Simulation summary

According to PBE, ordered Cs0.5Rb0.5 (P4/mmm, tetragonal) (-3.6% biaxial strain in the (001) plane) (remark: doubtful) has an atomic volume of 103.6 A^3/atom.
At the PBE level, Ni2Pd (I4/mmm, tetragonal) (spins alternating (100) planes) shows an atomic volume of 12.4 A^3/atom.
According to PBEsol, TaNbP2 (Pc) has an atomic volume of 15.5 A^3/atom.
At the PBEsol level, NTc (Pm-3m, cubic) (at 6 GPa) shows an atomic volume of 10.5 A^3/atom.
According to PBE, Nd6Ni2Si3 (Pm, monoclinic) has an atomic volume of 24.5 A^3/atom.
At the PBE level, BrI2PbRb (P4/mmm, tetragonal) (at 1 GPa) shows an atomic volume of 46.3 A^3/atom.
At the PBEsol level, Nb3CN2 (P-3m1) (-2.4% biaxial strain in the (0001) plane) shows an atomic volume of 10.4 A^3/atom.
According to PBE, MoO5W (I4mm, tetragonal) has an atomic volume of 17.9 A^3/atom.